Simulation summary

* scandium tantalate (space group No. 30), Vac_O, Wyckoff 4c, x = 0.19, y = 0.21, z = 0.29: DD-RSH-CAM (remark: further charges may be stable) charge-state transition level (+2/+1) referenced to the VBM 4.33 eV, charge-state transition level (+2/+1) under the CBM 2.02 eV, charge-state transition level (+1/0) referenced to the VBM 5.03 eV, charge-state transition level (+1/0) under the CBM 1.32 eV